Calculated properties

Within r2SCAN+rVV10, Br2 Cu1 S2 Se4 (P-1) is found to have an electron band mass of 4.80 m_0.
ZrRhAs (F-43m) was studied in r2SCAN, where its electron band mass equals 0.65 m_0.
Within r2SCAN, Cs1 O4 Pm1 Si1 (P21/m) is found to have an electron band mass of 0.55 m_0.
Within r2SCAN, F8 Np1 Rb2 Tl1 (I-4m2) is found to have an electron band mass of 38.00 m_0.
TlDyS2 (R-3m) was studied in r2SCAN+rVV10, where its electron band mass equals 1.00 m_0.
F9 K3 Ni2 Zn1 (P-3m1) was studied in r2SCAN+U, where its electron band mass equals 4.20 m_0.
Within r2SCAN, Ca5 Cr1 N5 (Pbcm) is found to have an electron band mass of 5.50 m_0.
Fe2RhBr8 (Cm) was studied in r2SCAN+U+rVV10, where its electron band mass equals 29.00 m_0.